Calculated properties

An O atom (bonded to 2 In and 1 Ga; 3.68 Å from the defect) at interstitial H (charge -1; as a hydroxyl; nearest metals In at 2.5 Å, In at 2.7 Å, Ga at 2.8 Å, In at 2.8 Å and In at 2.9 Å) in amorphous In-Ga-Zn oxide (In:Ga:Zn = 2:2:1) was studied in DFT-r2SCAN (remark: such values missed their lab check; a learned potential made the glass; metals trap two of the electrons, and in HSE06 such forms are almost never as stable as charge +1), where its NQCC C_Q for ¹⁷O equals 5.13 MHz and its electric field gradient asymmetry parameter equals 0.74. An S atom (in C6H5S; bonded to C, and to 3 W of the surface) of reacted PhSH (split into C6H5S (on W) and H (on W)) on bare W(110) (coverage 0.88 per nm²) was studied in PBEsol ΔSCF on r²SCAN+rVV10 geometries (remark: its lab check passed, but had no case like this; other products may be lower), where its S 2p3/2 binding energy (referenced to the Fermi level, calibrated to one measured line) equals 163.12 eV. gaseous Ru(PMe3) (name: (trimethylphosphine)ruthenium) was studied in binary-encounter-Bethe (BEB) theory on Hartree-Fock orbitals with an ωB97M-V threshold (remark: not checked against measurements; Hartree-Fock's electronic state may differ from DFT's), where its Maxwellian electron-impact ionization rate coefficient at T_e = 2 eV equals 2.5e-15 m³/s, its Maxwellian electron-impact ionization rate coefficient at T_e = 3 eV equals 1e-14 m³/s, its Maxwellian electron-impact ionization rate coefficient at T_e = 5 eV equals 4e-14 m³/s and its Maxwellian electron-impact ionization rate coefficient at T_e = 10 eV equals 1.5e-13 m³/s. An F atom (bonded to Al of the surface; accepting an H bond from F, accepting 2 H bonds from N) of reacted F2 (split into HF (with H from the slab, with no bond to the surface) and F (on Al)) on AlN(0001), with NH2 on three in four of the top Al atoms and NH3 on the rest (coverage 1.00 per nm²) was studied in HSE06 ΔSCF on r²SCAN+rVV10 geometries (remark: not checked against measurements; the slab has an unscreened polarization field; other products may be lower), where its F 1s core-level shift with respect to F bound to another F in gaseous F2 equals -7.23 eV. Within rev-vdW-DF2, CH2N adsorbed on the Ni (111) facet (remark: this method missed its lab check) is found to have a formation energy (gas-phase references: CH4, NH3, H2) of 1.09 eV. carbon interstitial impurity at the Σ75 asymmetric boundary in bcc molybdenum ((3 -4 0)/(2 -11 10), 52.2° misorientation) (ML-potential energy ranking 3 of 140 (1 = lowest energy), solute loading 0.67 atoms per nm²) was studied in DFT-r2SCAN (remark: not checked against measurements), where its impurity segregation energy from the most stable site in the molybdenum bulk (negative if the impurity is bound) equals -2.19 eV. Ta-substituted 2H-WS2 (P63/mmc, 2% of W replaced, N_Ta = 3.7×10²⁰ cm⁻³) (bulk layered structure, periodically repeated neutral impurities, r2SCAN+rVV10 lattice of the pure host, spin-orbit coupling not included) was studied in TASK on r²SCAN+rVV10 geometries (remark: the same calculation in HSE06 missed its lab check), where its hole Drude effective mass equals 0.695 m_0 and its bare plasma frequency ω_p equals 0.854 eV. Within transition-state theory on RPBE, a single nickel adatom at an A-type step, with its square microfacet, on Co(0001) (remark: the same calculation in r2SCAN+rVV10 missed its lab check on barriers) is found to have a single-path rate of terrace migration by hopping at 25 °C of 7.9e+09 s⁻¹, a single-path rate of terrace migration by hopping at 100 °C of 2.5e+10 s⁻¹ and a single-path rate of terrace migration by hopping at 250 °C of 9.5e+10 s⁻¹. A surface O atom (bonded to 2 Si, and to Al of the adsorbate; 0.7 Å below the adsorbate-free surface's top heavy atom) beside reacted AlMe3 (split into C2H6Al (on O) and CH3 (on Si)) on amorphous SiO2 with 4.1 OH groups/nm² (adsorption density 0.69 nm⁻²) was studied in r²SCAN+rVV10 (remark: one small patch, and a learned potential made the glass; the surface is metastable, as it has a lower form; other products may be lower), where its length of the shortest oxygen–silicon bond equals 1.68 angstrom, its largest bond length d(O–Si) equals 1.71 angstrom and its bond length between surface O and adsorbate Al equals 2.04 angstrom. Cu at the Mo(110)/α-quartz SiO2(0001) coincidence interface with O-terminated SiO2 (area per solute 1.19 nm², supercell with 17:6 surface cells, rotation angle 4.7°, in-plane strains in SiO2 of -0.9% and -4.3%) was studied in RPBE (remark: not checked against measurements; an idealized interface, with no sites tried inside the SiO2; the partner has distorted), where its solute binding energy at the most stable site relative to a substitutional site in bulk Mo, negative if bound equals -1.14 eV. Within HSE06 on r²SCAN geometries, an O atom (bonded to 1 In, 1 Ga and 1 Zn; 3.57 Å from the defect) at interstitial H (charge -1; as H on metal; nearest metals In at 1.7 Å, In at 2.1 Å, Zn at 2.5 Å, In at 3.2 Å and In at 3.4 Å) in In-Ga-Zn oxide (amorphous, 2:1:1 metal atomic ratio) (remark: such values missed their lab check; a learned potential made the glass; usually not the lowest form at this charge; includes a lasting rearrangement of the glass) is found to have a NQCC C_Q for ¹⁷O of 4.90 MHz. Within PBE0-D3(BJ)//ωB97X-D3(BJ), dissociative electron attachment to gas-phase Al(NCO)3 producing Al(NCO)2⁻ and NCO (remark: not checked against measurements) is found to have a reaction threshold energy from thermochemistry at 0 K of 2.91 eV. A Pt atom (bonded to 8 C) of intact adsorbed Pt(MeCp)Me3 on bare a-InGaZnO4 (adsorption density 0.86 nm⁻²) was studied in r²SCAN ΔSCF on r²SCAN+rVV10 geometries (remark: not checked against measurements; one small patch, and a learned potential made the glass; less sure for a transition metal in a compound), where its core-level Pt 4f7/2 binding-energy shift (relative to Pt bonded to 8 C in gaseous Pt(MeCp)Me3) equals 0.70 eV, its initial-state part of the Pt 4f7/2 shift (relative to Pt bonded to 8 C in gaseous Pt(MeCp)Me3) equals 1.65 eV and its final-state (screening) part of the Pt 4f7/2 shift (relative to Pt bonded to 8 C in gaseous Pt(MeCp)Me3) equals -0.95 eV. gas-phase Ru(CO)4⁺ production via e⁻ + Ru(CO)4(PH3) → Ru(CO)4⁺ + PH3 + 2e⁻ was studied in PBE0-D3(BJ)//ωB97X-D3(BJ) (remark: not checked against measurements), where its reaction threshold energy from thermochemistry at 0 K equals 8.77 eV. Within DFT-PBEsol, Co_2 cluster on the clean Ta-terminated θ-TaN(0001) surface (lowest total energy among the structures sampled, no cluster-surface reaction) (remark: the same calculation in r2SCAN+rVV10 missed its lab check; its magnetic state differs between methods) is found to have an energy gain per atom on clustering of isolated adatoms (positive if clustering is favourable) of -0.04 eV, a ΔE for detaching one adatom to infinite separation on the surface of -0.08 eV, a formation energy per atom relative to the bulk metal of 0.18 eV and a binding energy per atom relative to free atoms (positive = bound) of 5.64 eV. Within rev-vdW-DF2 on r²SCAN+rVV10 geometries, single Ag atom on suspended pristine graphene, 6% biaxial tension applied (remark: the same calculation in r2SCAN+rVV10 missed its lab check) is found to have a binding energy at the global-minimum site with respect to the free atom, positive if bound of 0.23 eV and a transition-state energy for penetration relative to the free atom of 8.20 eV. An O atom (bonded to C, and to Hf of the surface; O-C 1.17 Å, O-surface Hf 2.48 Å; one of 2 alike) of intact adsorbed Mo(CO)6 on bare monoclinic HfO2(-111) (coverage 0.76 per nm²) was studied in r²SCAN ΔSCF on r²SCAN+rVV10 geometries (remark: not checked against measurements), where its core-level O 1s binding-energy shift (relative to O bonded to C in gaseous hexacarbonylmolybdenum) equals -1.70 eV, its initial-state part of the O 1s shift (relative to O bonded to C in gaseous hexacarbonylmolybdenum) equals -0.46 eV and its final-state (screening) part of the O 1s shift (relative to O bonded to C in gaseous hexacarbonylmolybdenum) equals -1.24 eV. Within scalar-relativistic Hartree-Fock, an isolated pair of neutral Si and Cl atoms (lowest electronic state found, spin-unrestricted) (remark: unlike r2SCAN's) is found to have a net number of unpaired spins at a separation of 0.5 Å of 1. An In atom (bonded to 6 O; to 7 O without the defect; 3.61 Å from the defect) at an O vacancy holding one H (charge -1; as H on metal; the missing O was bonded to 1 In and 2 Ga; nearest metals Ga at 1.8 Å, In at 2.0 Å, Ga at 2.7 Å, Ga at 3.0 Å and Ga at 3.5 Å) in a-In-Ga-O (cation ratio In:Ga = 3:1) was studied in DFT-r2SCAN (remark: such values missed their lab check, which had only other elements; a learned potential made the glass; it may ionize in a larger cell; metals trap two of the electrons, and in HSE06 such forms are almost never as stable as charge +1), where its quadrupole coupling constant C_Q of ¹¹⁵In equals -115 MHz and its electric field gradient asymmetry parameter equals 0.74. Within ωB97M-V without VV10//ωB97X-D3(BJ), gaseous [CuH]2 (name: copper monohydride dimer) (remark: not checked against measurements) is found to have an isotropic static electronic polarizability of 8.46 Å3. Within CCSD(T)//ωB97X-D3(BJ), gaseous SbBr2 (name: antimony dibromide) (remark: not checked against measurements) is found to have a vertical ionization energy of 8.09 eV, an IE_ad of 8.07 eV and an electron affinity at the fixed neutral geometry of 1.77 eV. COS on clean TiN(100) (coverage 0.86 × 10¹⁴ cm⁻², molecular state) was studied in r²SCAN+rVV10, where its Q_Bader(adsorbate), net equals -0.51 e and its adsorption-induced work function change equals 0.93 eV. Within scalar-relativistic r²SCAN, an isolated pair of neutral F and Sc atoms (lowest electronic state found) is found to have a highest occupied orbital eigenvalue ε_H at 1.5 Å of -4.06 eV. Within rev-vdW-DF2, a single Mo adatom on clean ZrN(100) (remark: the same calculation in r2SCAN+rVV10 missed its lab check on barriers; the program warned about an electronic state) is found to have an adatom migration barrier for hopping in the most favourable direction of 1.274 eV. Within LAK on r²SCAN geometries, a Ga atom (bonded to 4 O; 3.99 Å from the defect) at an O vacancy (charge +2; the missing O was bonded to 2 In, 1 Ga and 1 Zn; nearest metals Ga at 1.7 Å, Zn at 2.1 Å, In at 2.4 Å, In at 2.5 Å and In at 3.5 Å) in amorphous In-Ga-Zn oxide (In:Ga:Zn = 2:3:1) (remark: such values missed their lab check; a learned potential made the glass; includes a lasting rearrangement of the glass) is found to have a C_Q(⁷¹Ga) of 17.8 MHz. BH(OH2)(g) dissociating to BH(g) and H2O(g) was studied in r²SCAN-D4//ωB97X-D3(BJ) (remark: not checked against measurements; a structure keeps a stray imaginary mode; the neutral has a lower form), where its dissociation energy at 0 K equals 0.53 eV. Within a collision-limit estimate on CCSD(T)//PBE0-D3(BJ), the gas-phase reaction Co(MeCp)(C4H6) → Co(C4H6) + MeCp (C4H6: butadiene) (remark: not checked against measurements; a ground state's spin is unsure; a large T1 diagnostic) is found to have an upper limit of log10 k∞ (k∞ in s⁻¹) at 200 °C of -30.7, an upper limit of log10 k∞ (k∞ in s⁻¹) at 300 °C of -21.6 and an upper limit of log10 k∞ (k∞ in s⁻¹) at 400 °C of -15.2. Within DFT-r2SCAN, S(Si) in fluorite-type cobalt disilicide (space group Fm-3m, #225) (remark: not checked against measurements) is found to have an Ω_rel of 0.3 Å3, a slope of the defect formation energy versus biaxial strain in the (001) plane (tensile positive) of -3 meV/% and a slope of defect formation energy vs. axial tensile strain, uniaxial stress in the [100] direction of -1 meV/%. the gas-phase dissociative electron attachment e⁻ + GaMe(vinyl) → GaMe + C2H3⁻ was studied in B2GP-PLYP-D3(BJ)//ωB97X-D3(BJ) (remark: not checked against measurements), where its reaction threshold energy from thermochemistry at 0 K equals 1.20 eV. Within r²SCAN ΔSCF on r²SCAN+rVV10 geometries, a C atom (in C10H9Ru; bonded to H and 2 C, and to 2 Ru of the surface) of reacted RuCp2 (split into C10H9Ru (on Al and Ru) and H (on Ru)) on bare RuAl(110) surface (adsorption density 1.00 nm⁻²) (remark: not checked against measurements; other products may be lower) is found to have a C 1s core-level shift relative to C bonded to H, 2 C and Ru in gas-phase RuCp2 (adsorbate-free surface's work function added) of -0.68 eV, an initial-state part of the C 1s shift (relative to C bonded to H, 2 C and Ru in gaseous RuCp2, after adding the adsorbate-free surface's work function) of 2.12 eV and a final-state (screening) part of the C 1s shift (relative to C bonded to H, 2 C and Ru in gaseous RuCp2, after adding the adsorbate-free surface's work function) of -2.80 eV. An O atom (bonded to 2 Ga and 1 Zn at 1.85 to 1.93 Å) in In-Ga-Zn oxide (amorphous, 1:1:2 metal atomic ratio) (quenched, defect-free, sample ID 6) was studied in HSE06 on r²SCAN geometries (remark: such values missed their lab check; a learned potential made the glass), where its NQCC C_Q for ¹⁷O equals 5.90 MHz. Within DFT-HSE06, P(Hf) in HfSiO4 (hafnium silicate) (space group I4_1/amd, #141) is found to have a shortest P–O bond length, q = +1 of 1.62 angstrom, a Δr(P) from the lattice site, q = +1 of 0.83 angstrom, a shortest P–O bond length, q = -1 of 1.72 angstrom, a Δr(P) from the lattice site, q = -1 of 0.58 angstrom, a shortest P–O bond length, q = -2 of 1.79 angstrom and a Δr(P) from the lattice site, q = -2 of 0.39 angstrom.